O interstitial near the m-HfO2(001)/a-SiO2 interface, 2.2 Å into the monoclinic HfO2 from interface 1, bonded to 2 Hf + 1 O at charge +2, bonded to 2 Hf + 1 Si at charge -2 | r2SCAN (remark: one site in one model; not converged with the cell's size; its depth differs with its charge; the same calculation in HSE06 missed its lab check) | transition level above valence band of monoclinic HfO2 (+2/+1) 0.40 eV